Calculated properties

triclinic Co(O2)F4 in P-1 by r²SCAN+U+rVV10 → formation energy -1.3 eV/atom